ωB97M-V//PBE0-D3(BJ) run on gas-phase reaction Si(NHEt)(NMe2)3 → SiH(NMe2)3 + HN=CHMe (remark: not checked against measurements) finished: reaction enthalpy change, ΔH_rxn (298 K) = 160.4 kJ/mol, ΔG_r at 298 K and 1 bar = 106 kJ/mol, ΔG_r at 500 K and 1 bar = 68 kJ/mol, ΔG_r at 700 K and 1 bar = 31 kJ/mol
r2SCAN + defect scattering theory run on cubic NiSi2 (space group Fm-3m), interstitial Al atom (Al_i) (remark: not checked against measurements; the real crystal may never be dilute in its defects; may not be converged with the cell's size) finished: Δρ_0/c in the dilute limit = 4.75 μΩ cm per at.%
rev-vdW-DF2//r2SCAN+rVV10 run on silanol-terminated SiO2(101) in the α-cristobalite structure, α_OH = 4.9 OH/nm² (single silanols only), reaction O-Zr(NMe2)3* + NH3 → O-Zr(NH2)(NMe2)2* + HNMe2 (co-reactant's ligand exchange; following O-H* + Zr(NMe2)4 → O-Zr(NMe2)3* + HNMe2; the grafted Zr is bonded to one O and one OH of the surface), 1.63 nm² surface cell (remark: not checked against measurements) finished: E_ads before reaction (negative = bound) = -0.63 eV, reaction energy at the most stable site found, from separated reactants to separated products = -0.02 eV
transition-state theory on CCSD(T)//PBE0-D3(BJ) with Lindemann falloff run on gas-phase reaction Al(CH3CH(CH2)CH3)2(CH2CHCH2) → AlH(CH3CH(CH2)CH3)(CH2CHCH2) + CH3C(CH2)CH3 (remark: the same calculation in ωB97M-V missed its lab check on main-group rates; a bond opens before this saddle, over an unknown barrier) finished: upper bound on the rate constant as log10(k/s⁻¹), 300 °C, 100 Pa N2 = 2.9